Task: estimate the r2SCAN+rVV10 result for the K-Eu-Hg-Bi compound KEuHgBi [F-43m, No. 216].
Answer: average volume per atom 32 Å^3/atom